revTPSS gives Au2MgSrZn2 (P-3m1, trigonal) a density of states N(E) averaged over approximately EF ± 0.2 eV of 0.399 states/eV per atom.
r²SCAN-L predicts that P2ScTaTi2 (I4mm, tetragonal) has a density of states N(E) averaged over approximately EF ± 0.2 eV of 0.453 states/eV per atom.
PBEsol predicts that GaPtZr4 (I422, tetragonal) has a density of states N(E) averaged over approximately EF ± 0.2 eV of 1.002 states/eV per atom, a shear modulus (VRH average) of 26.45 GPa, a Young's modulus (Voigt–Reuss–Hill average) of 74.40 GPa, an elastic stiffness constant C11 of 179.3 GPa, an elastic stiffness constant C12 of 111.1 GPa and an elastic stiffness constant C13 of 113.0 GPa.
MS-B86bl predicts that MoNi (P4/nmm, tetragonal) (cell parameters taken from TaNi) has a density of states N(E) averaged over approximately EF ± 0.2 eV of 1.379 states/eV per atom and a Fermi-surface average of vF of 2.101 10⁵ m/s.
MS-B86bl gives CaAuInGa (C2/m) (at 4.5 GPa) a density of states N(E) averaged over approximately EF ± 0.2 eV of 0.290 states/eV per atom.
MS-PBEl gives AuGa2La (R-3m, rhombohedral) (biaxial ε∥ = -1.5%, (0001) plane) a density of states N(E) averaged over approximately EF ± 0.2 eV of 0.472 states/eV per atom, a Fermi-surface average of vF of 5.731 10⁵ m/s, an energy relative to the unstrained structure of 4.692 meV per atom and a mean in-plane stress σ∥ (positive = tensile) of -2.718 GPa.
TM gives ordered NiTe0.25S0.75 (Pm, monoclinic) (under uniaxial strain of -0.75% in the [100] direction) a density of states N(E) averaged over approximately EF ± 0.2 eV of 0.727 states/eV per atom.
r2SCAN predicts that CsF6HgLi (P312, trigonal) has a density of states N(E) averaged over approximately EF ± 0.2 eV of 1.096 states/eV per atom.
LAK predicts that AuLa2Rh (R3m, rhombohedral) has a density of states N(E) averaged over approximately EF ± 0.2 eV of 0.538 states/eV per atom and a Fermi-surface average of vF of 3.031 10⁵ m/s.
LAK gives RuNiMgGa (F-43m) (on the lattice of RuNiZnGa) a density of states N(E) averaged over approximately EF ± 0.2 eV of 0.355 states/eV per atom, a Fermi-surface average of vF of 6.336 10⁵ m/s and a largest atomic spin magnetic moment of 0.000 μ_B.
HSE06 gives V2CuS4 (Imm2) a density of states N(E) averaged over approximately EF ± 0.2 eV of 0.468 states/eV per atom.
SCAN predicts that Ni2PtRuSi2 (P4mm, tetragonal) has a density of states N(E) averaged over approximately EF ± 0.2 eV of 0.670 states/eV per atom.